DFT results

* MgBe3O4 in P63mc: BLYP (remark: doubtful: it includes the strain energy of another functional's geometry) energy of mixing from BeO and MgO in the P63mc structure 74.96 meV/atom
* Be1 Mg3 O4 in P6$_3$mc: BLYP (remark: doubtful: it includes the strain energy of another functional's geometry) energy of mixing from BeO and MgO in the P63mc structure 60.27 meV/atom